Computed values

Crystal	Symmetry	Theory	Computed Eg (direct) [eV]
Pb6S2SeTe3	#12	r2SCAN0	1.857